Computed values

| formula | case | functional | smallest Cl-Zr-N angle [degrees] | largest Cl-Zr-N angle [degrees] | N-Zr-N angle [degrees] |
|---|---|---|---|---|---|
| gaseous ZrCl3(Me-amd)⁺ | doublet, cation of: trichloro(N,N'-dimethylacetamidinato)zirconium | ωB97X-D3(BJ) | 87 | 143 | 55 |